## Pt2Al3 (space group P-3m1)
r2SCAN results
√⟨u²⟩ per Cartesian component for Pt at 298 K: 0.063 Å
√⟨u²⟩ per Cartesian component for Al at 298 K: 0.076 Å

## gamma-zirconium monohydride
r2SCAN results
√⟨u²⟩ per Cartesian component for Zr at 298 K: 0.081 Å
√⟨u²⟩ per Cartesian component for H at 298 K: 0.133 Å

## BiMg2InO6 (space group R3)
r2SCAN results
√⟨u²⟩ per Cartesian component for Bi at 298 K: 0.056 Å
√⟨u²⟩ per Cartesian component for Mg at 298 K: 0.073 Å
√⟨u²⟩ per Cartesian component for In at 298 K: 0.064 Å
√⟨u²⟩ per Cartesian component for O at 298 K: 0.074 Å

## Sc2Te5O13 (space group P-1)
r2SCAN+rVV10 results
√⟨u²⟩ per Cartesian component for Sc at 298 K: 0.080 Å
√⟨u²⟩ per Cartesian component for Te at 298 K: 0.079 Å
√⟨u²⟩ per Cartesian component for O at 298 K: 0.102 Å

## Gd3CCl3 (space group I4132)
r2SCAN results
√⟨u²⟩ per Cartesian component for Gd at 298 K: 0.081 Å
√⟨u²⟩ per Cartesian component for C at 298 K: 0.093 Å
√⟨u²⟩ per Cartesian component for Cl at 298 K: 0.102 Å

## Hg3Te2Cl2 (space group I213)
r2SCAN+rVV10 results
√⟨u²⟩ per Cartesian component for Hg at 298 K: 0.238 Å
√⟨u²⟩ per Cartesian component for Te at 298 K: 0.157 Å
√⟨u²⟩ per Cartesian component for Cl at 298 K: 0.177 Å

## Cd2ZnTe2Se (space group Cmc21)
r2SCAN+rVV10 results
√⟨u²⟩ per Cartesian component for Cd at 298 K: 0.147 Å
√⟨u²⟩ per Cartesian component for Zn at 298 K: 0.132 Å
√⟨u²⟩ per Cartesian component for Te at 298 K: 0.124 Å
√⟨u²⟩ per Cartesian component for Se at 298 K: 0.117 Å

## GeSi3O8 (space group P3221)
r2SCAN results
√⟨u²⟩ per Cartesian component for Ge at 298 K: 0.076 Å
√⟨u²⟩ per Cartesian component for Si at 298 K: 0.076 Å
√⟨u²⟩ per Cartesian component for O at 298 K: 0.105 Å

## AgMn2InTe4 (space group I-42m)
r2SCAN+rVV10 results
√⟨u²⟩ per Cartesian component for Ag at 298 K: 0.178 Å
√⟨u²⟩ per Cartesian component for Mn at 298 K: 0.145 Å
√⟨u²⟩ per Cartesian component for In at 298 K: 0.137 Å
√⟨u²⟩ per Cartesian component for Te at 298 K: 0.135 Å

## Cu2CoSiS4 (space group I-42m)
r2SCAN results
√⟨u²⟩ per Cartesian component for Cu at 298 K: 0.113 Å
√⟨u²⟩ per Cartesian component for Co at 298 K: 0.094 Å
√⟨u²⟩ per Cartesian component for Si at 298 K: 0.081 Å
√⟨u²⟩ per Cartesian component for S at 298 K: 0.087 Å

## BaSr3S4 (space group P4/mmm)
r2SCAN+rVV10 results
√⟨u²⟩ per Cartesian component for Ba at 298 K: 0.090 Å
√⟨u²⟩ per Cartesian component for Sr at 298 K: 0.096 Å
√⟨u²⟩ per Cartesian component for S at 298 K: 0.098 Å

## BaTeF (space group C2/m)
r2SCAN+rVV10 results
√⟨u²⟩ per Cartesian component for Ba at 298 K: 0.109 Å
√⟨u²⟩ per Cartesian component for Te at 298 K: 0.120 Å
√⟨u²⟩ per Cartesian component for F at 298 K: 0.124 Å

## CaCo3V4O12 (space group P1)
r2SCAN+U results
√⟨u²⟩ per Cartesian component for Ca at 298 K: 0.087 Å
√⟨u²⟩ per Cartesian component for Co at 298 K: 0.112 Å
√⟨u²⟩ per Cartesian component for V at 298 K: 0.061 Å
√⟨u²⟩ per Cartesian component for O at 298 K: 0.078 Å

## Cu7Ag (space group P4/mmm)
r2SCAN results
√⟨u²⟩ per Cartesian component for Cu at 298 K: 0.087 Å
√⟨u²⟩ per Cartesian component for Ag at 298 K: 0.088 Å

## NaBaBO3 (space group C2/m)
r2SCAN results
√⟨u²⟩ per Cartesian component for Na at 298 K: 0.113 Å
√⟨u²⟩ per Cartesian component for Ba at 298 K: 0.090 Å
√⟨u²⟩ per Cartesian component for B at 298 K: 0.086 Å
√⟨u²⟩ per Cartesian component for O at 298 K: 0.113 Å

## K2NiVS4 (space group Fddd)
r2SCAN+rVV10 results
√⟨u²⟩ per Cartesian component for K at 298 K: 0.156 Å
√⟨u²⟩ per Cartesian component for Ni at 298 K: 0.125 Å
√⟨u²⟩ per Cartesian component for V at 298 K: 0.106 Å
√⟨u²⟩ per Cartesian component for S at 298 K: 0.131 Å

## BaZn2 (space group C2/c)
r2SCAN results
√⟨u²⟩ per Cartesian component for Ba at 298 K: 0.143 Å
√⟨u²⟩ per Cartesian component for Zn at 298 K: 0.149 Å

## Na3LiZnTeO6 (space group C2)
r2SCAN results
√⟨u²⟩ per Cartesian component for Na at 298 K: 0.101 Å
√⟨u²⟩ per Cartesian component for Li at 298 K: 0.120 Å
√⟨u²⟩ per Cartesian component for Zn at 298 K: 0.079 Å
√⟨u²⟩ per Cartesian component for Te at 298 K: 0.059 Å
√⟨u²⟩ per Cartesian component for O at 298 K: 0.079 Å

## Li4Ca2MgSi2N6 (space group C2/m)
r2SCAN results
√⟨u²⟩ per Cartesian component for Li at 298 K: 0.105 Å
√⟨u²⟩ per Cartesian component for Ca at 298 K: 0.070 Å
√⟨u²⟩ per Cartesian component for Mg at 298 K: 0.118 Å
√⟨u²⟩ per Cartesian component for Si at 298 K: 0.059 Å
√⟨u²⟩ per Cartesian component for N at 298 K: 0.071 Å

## Rb2PtH6 (space group Fm-3m)
r2SCAN results
√⟨u²⟩ per Cartesian component for Rb at 298 K: 0.161 Å
√⟨u²⟩ per Cartesian component for Pt at 298 K: 0.138 Å
√⟨u²⟩ per Cartesian component for H at 298 K: 0.206 Å

## Ca3Al2N4 (space group C2/c)
r2SCAN results
√⟨u²⟩ per Cartesian component for Ca at 298 K: 0.083 Å
√⟨u²⟩ per Cartesian component for Al at 298 K: 0.063 Å
√⟨u²⟩ per Cartesian component for N at 298 K: 0.074 Å

## YCuS2 (space group P212121)
r2SCAN results
√⟨u²⟩ per Cartesian component for Y at 298 K: 0.091 Å
√⟨u²⟩ per Cartesian component for Cu at 298 K: 0.131 Å
√⟨u²⟩ per Cartesian component for S at 298 K: 0.090 Å

## Ba10MnRu4O20 (space group I4/mmm)
r2SCAN+U results
√⟨u²⟩ per Cartesian component for Ba at 298 K: 0.078 Å
√⟨u²⟩ per Cartesian component for Mn at 298 K: 0.061 Å
√⟨u²⟩ per Cartesian component for Ru at 298 K: 0.056 Å
√⟨u²⟩ per Cartesian component for O at 298 K: 0.089 Å

## Li3SrMnN3 (space group R-3)
r2SCAN results
√⟨u²⟩ per Cartesian component for Li at 298 K: 0.103 Å
√⟨u²⟩ per Cartesian component for Sr at 298 K: 0.081 Å
√⟨u²⟩ per Cartesian component for Mn at 298 K: 0.063 Å
√⟨u²⟩ per Cartesian component for N at 298 K: 0.081 Å